Calculated properties

We ran r²SCAN+rVV10 on Ba2Ca2Sb2Se (I4/mmm) and found that its nearest-neighbour bond length d(Ca–Se) is 2.67 angstrom, its nearest-neighbour bond length d(Ba–Se) is 3.19 angstrom and its nearest-neighbour bond length d(Ca–Sb) is 3.50 angstrom.
When ordered Ba0.25Sr0.75Al2 (No. 156) is calculated with r2SCAN, the shortest Al–Al distance is 2.88 angstrom, the nearest-neighbour bond length d(Sr–Al) is 3.41 angstrom and the nearest-neighbour bond length d(Ba–Al) is 3.47 angstrom.
When calcium nickel arsenide (Ca5Ni2As) (No. 140) is calculated with r2SCAN, the shortest Ni–Ni distance is 2.25 angstrom, the nearest-neighbour bond length d(Ca–Ni) is 2.97 angstrom and the nearest-neighbour bond length d(Ca–As) is 3.18 angstrom.
We ran r²SCAN+rVV10 on yttrium magnesium indium telluride (Y3MgIn3Te8) (No. 166) and found that its nearest-neighbour bond length d(Mg–Te) is 2.99 angstrom, its nearest-neighbour bond length d(Y–Te) is 3.06 angstrom and its nearest-neighbour bond length d(In–Te) is 3.17 angstrom.
When CsNbO3 (P-1) is calculated with r2SCAN, the nearest-neighbour bond length d(Nb–O) is 1.78 angstrom and the nearest-neighbour bond length d(Cs–O) is 2.93 angstrom.
When radium platinum hydride (RaPtH6) (No. 166) is calculated with r2SCAN, the nearest-neighbour bond length d(Pt–H) is 1.63 angstrom and the nearest-neighbour bond length d(Ra–H) is 2.91 angstrom.
We ran r2SCAN on Y6SiS4 (No. 63) and found that its nearest-neighbour bond length d(Y–S) is 2.70 angstrom and its nearest-neighbour bond length d(Y–Si) is 2.87 angstrom.
We ran r2SCAN on Ti3ZnCN (No. 164) and found that its nearest-neighbour bond length d(Ti–N) is 2.04 angstrom, its nearest-neighbour bond length d(Ti–C) is 2.06 angstrom and its nearest-neighbour bond length d(Ti–Zn) is 2.82 angstrom.
When actinium gallium silicide (Ac3GaSi3) (No. 44) is calculated with r2SCAN, the shortest Si–Si distance is 2.47 angstrom, the nearest-neighbour bond length d(Ga–Si) is 2.48 angstrom and the nearest-neighbour bond length d(Ac–Si) is 3.27 angstrom.
We ran r²SCAN+U on lithium chromium protactinium oxide (Li4CrPaO6) (No. 5) and found that its nearest-neighbour bond length d(Li–O) is 1.99 angstrom, its nearest-neighbour bond length d(Cr–O) is 2.00 angstrom and its nearest-neighbour bond length d(Pa–O) is 2.14 angstrom.
When LaMnPoO6 (No. 15) is calculated with r²SCAN+U, the nearest-neighbour bond length d(Mn–O) is 1.94 angstrom, the nearest-neighbour bond length d(Po–O) is 2.00 angstrom and the nearest-neighbour bond length d(La–O) is 2.42 angstrom.
We ran r2SCAN on TlScF4 (C2/c) and found that its nearest-neighbour bond length d(Sc–F) is 1.98 angstrom and its nearest-neighbour bond length d(Tl–F) is 2.57 angstrom.